First-principles data

When the bct indium metal(001) surface (9.1 Å film) is calculated with WC+SOC (remark: doubtful: the k-mesh, or the interpolation on it, may be too coarse), the density of states within about 0.2 eV of the Fermi energy is 0.544 states/eV per atom.

We ran optB86b-vdW on the GePdPtSi(100) surface in Pmn2_1, #31 (7.2 Å film) and found that its density of states within about 0.2 eV of the Fermi energy is 0.398 states/eV per atom.

When FeNi2 in I4/mmm, #139 is calculated with LDA, the density of states within about 0.2 eV of the Fermi energy is 0.894 states/eV per atom, the mean Fermi velocity ⟨vF⟩ is 3.407 10⁵ m/s, the spin polarization near the Fermi level is -59.54 % and the maximum site-projected spin moment is 2.597 Bohr magnetons.

When ω-hafnium metal is calculated with GGA-PBE, the density of states within about 0.2 eV of the Fermi energy is 0.766 states/eV per atom and the mean Fermi velocity ⟨vF⟩ is 3.784 10⁵ m/s.